DFT results

r²SCAN+SOC predicts that the (001) surface of Au2Sn in I4/mmm (12.7 Å film) has a work function of 4.58 eV. GGA-PBEsol gives Sc2BiSbO8 in Cmmm a volume of 12.3 Å³/atom. r²SCAN+rVV10 gives a substitutional cobalt impurity at the ruthenium site in MgRuNi2C in P4/mmm (1 in 6) (remark: doubtful: the average over energy may be far from the value at the Fermi level itself, and can even change the other way) a density of states within about 0.4 eV of the Fermi level of 0.411 states/eV per atom. HSE06+D3 predicts that a freestanding sheet of zirconium fluoride in Ccce (2 layers) has a computed smallest direct gap of 7.917 eV. r²SCAN gives a neutral palladium interstitial in Y3PdZn3Si2 in P31m (27-atom cell) a largest shift of a host atom of 0.519 Å. PET-OMat-S (machine-learned potential) gives Ba4Cu2Au in C2/m a bulk modulus of 17 GPa. HSE gives Ca2MgCoRh in C2/c (remark: doubtful) a formation energy of -0.28 eV/atom. AM05 gives a neutral niobium-on-palladium antisite in NbPdGe in P-62m (27-atom cell) a density of states within about 0.4 eV of the Fermi level of 0.639 states/eV per atom. DFT-LDA predicts that the (100) surface of Cd5S2Se3 in C2 (9.5 Å film) has an electron affinity of 4.88 eV. rev-vdW-DF2 predicts that TaMo3Se6Te2 in Cm has a density of states within about 0.4 eV of the Fermi level of 0.384 states/eV per atom. GGA-PBEsol predicts that the (110) surface of MgHfNiZn in F-43m (8.9 Å film) has a work function of 4.08 eV. r²SCAN predicts that Co substituting for Ni in NiZnAs in F-43m (1 in 8) has a lattice constant a of 5.607 Å, a mean distance from the doped site to its 8 nearest neighbours of 2.418 Å and a change in volume per atom of -0.330 %. HSE predicts that a substitutional titanium impurity at the hafnium site in Hf2CoNi in P4/mmm (1 in 16) (remark: doubtful: the cells may differ in a second way, such as a distortion that only some of them made, so their differences needn't come from the stated change) has a substitution energy of -0.04 eV. r²SCAN+SOC gives the (0001) surface of MnCo3 in R-3m (3.9 Å film) (remark: doubtful: it includes the strain energy of another functional's geometry) a surface energy of 1.67 J/m2. HSE predicts that Ba5ZnCd5 in Amm2 (remark: doubtful: it includes the strain energy of another functional's geometry) has a formation energy of -0.25 eV/atom. r²SCAN+rVV10 predicts that TlCuBiCl6 in C2 has a mean electron effective mass of 2.41 m_e. GGA-PBEsol gives Ti2Ir2Co2ZnIn in P-4m2 a density of states within about 0.4 eV of the Fermi level of 0.498 states/eV per atom, a spin polarisation near the Fermi level of 33.60 % and a largest spin moment on one atom of 0.610 μB. GGA-PBEsol predicts that the (010) surface of Mg4La2PtPd in Amm2 (4.3 Å film) (remark: doubtful) has a density of states within about 0.2 eV of the Fermi level of 0.658 states/eV per atom. GGA-PBEsol gives a substitutional tungsten impurity at the vanadium site in HfV6Ge6 in P6/mmm (1 in 18) a computed gap between filled and empty levels of 0.000 eV. PET-OMat-S+D3(BJ) (machine-learned potential) gives SiTe2 in C2/c a bulk modulus of 21 GPa. DFT-LDA gives the (110) surface of GaAsO4 in C2221 (10.0 Å film) a computed band gap of 3.03 eV. GGA-PBEsol predicts that Zn substituting for Co (next to 11 Co and 1 Si) in Co8Si in I4/mmm (1 in 24) has a substitution energy of 0.25 eV. GGA-PBEsol gives a substitutional niobium impurity at the vanadium site in vanadium(II) selenide in Cmcm (1 in 16) (remark: doubtful) a substitution energy of 0.41 eV. HSE12 gives the (0001) surface of CaAu3Zn3 in P63/m (8.4 Å film) a computed band gap of 0.00 eV.